Simulation summary

[HSE06@PBE] SnGeS2 (Pmc21), sheet, 5 layers (remark: doubtful): ionisation energy = 3.8 eV
[DFT (PBE)] LiAlO2 (lithium aluminium oxide) (P41212, No. 92), (001) surface plane, 4.7 Å thin film: ionisation energy = 6.1 eV